We ran DFT (r2SCAN) on ScPd$_9$Al$_2$ (space group P4/mmm) and found that its ρλ product along the least favorable axis is 17.3 ×10⁻¹⁶ Ω m².